Calculated properties

formula; system; functional; remark; O 1s XPS binding energy shift vs. the mean over O atoms in the defect-free film [eV]
amorphous InGaZnO_x (In/Ga/Zn molar ratio 2/1/1); O atom (neighbours Ga at 1.86 Å (which has 5 O), Ga at 1.88 Å (5 O), Zn at 2.10 Å (4 O), In at 2.14 Å (6 O)), no defects, quench #8; LAK ΔSCF on r2SCAN geometries; "not checked against measurements; a learned potential made the glass"; 0.89